Task: estimate the GGA-PBEsol result for Sc4RuZnGa2 in R-3m (-1.5% uniaxial strain along [0001]).
Answer: length of lattice vector a 4.637 Å, lattice constant c 22.26 Å, crystal density 5.837 g/cm^3, ⟨d_NN⟩ 2.755 Å, distance from scandium to the closest atom in its first coordination shell 2.716 Å and maximum first-shell Sc–neighbour separation r_max 3.243 Å